DFT results

According to r2SCAN+rVV10, monoclinic Cl5GeRbSn (C2/c) has an electric field gradient Vzz at Ge of -6.01 ×10²¹ V/m², a Ge-site field-gradient asymmetry parameter of 0.29, an absolute value of the nuclear quadrupole coupling constant of germanium of 28.5 MHz and a highest zero-field quadrupole resonance frequency of the Ge nuclei of 4.72 MHz.
According to r2SCAN+rVV10, rhombohedral Ge3Te5Y8 (R-3m) has a free-carrier plasma frequency of 3.34 eV, a r.m.s. Fermi speed of 6.88 ×10⁵ m/s, a resistivity–mean free path product (ρλ) of 30.9 ×10⁻¹⁶ Ω m², a lowest Drude plasma frequency of 3.23 eV, a largest intraband plasma frequency of 3.39 eV and an electrical resistivity times electron mean free path (ρ·λ) for transport along the best axis of 30.4 ×10⁻¹⁶ Ω m².